Crystal & Symmetry & Case & Functional & Remark & Result \\
\hline
hexagonal Hf$_2$BiN & P6$_3$/mmc, No. 194 & - & DFT-r2SCAN & - & density 13.69 g/cm³; mean distance to the nearest neighbour 2.471 Å; lattice constant a 3.485 Å; lattice constant c 13.38 Å; mean distance from the Bi site to its 12 nearest neighbours 3.253 Å \\
hexagonal Cu$_3$Ag & P-6m2, No. 187 & - & DFT-r2SCAN & - & density of states within about 0.2 eV of the Fermi level 0.300 states/eV per atom; mean Fermi velocity 10.96 10⁵ m/s; Drude plasma energy (mean over directions) 8.717 eV; Drude plasma energy (in the basal plane) 8.794 eV; Drude plasma energy (along c) 8.560 eV; resistivity times mean free path, ρλ (mean over directions) 7.395 10⁻¹⁶ Ω m² \\
ReMo2S4SeTe & Cm & - & TASK & - & density of states within about 0.4 eV of the Fermi level 0.549 states/eV per atom \\
rhombohedral KTaF$_6$ (potassium hexafluorotantalate) & R-3m, No. 166 & - & DFT-r2SCAN & - & density 4.465 g/cm³; mean distance to the nearest neighbour 2.021 Å; lattice constant a 7.553 Å; lattice constant c 7.544 Å; mean distance from the K site to its 12 nearest neighbours 2.942 Å \\
Pt2RhSc & P4/mmm & +2% uniaxial strain along [100], other dimensions held & HISS & - & calculated band gap 0.00 eV \\
RuAgBi2O6 & R3 & - & DFT-r2SCAN & doubtful & energy of formation -1.02 eV per atom \\
tetragonal SnSi$_2$ & I-4m2, No. 119 & - & DFT-PBEsol & - & elastic Debye temperature 376.0 K \\
trigonal SrCrF$_6$ & P312, No. 149 & on the lattice of SrMoF6 & DFT-r2SCAN & - & lowest optical phonon at the zone centre (negative if imaginary) 58.74 cm⁻¹ \\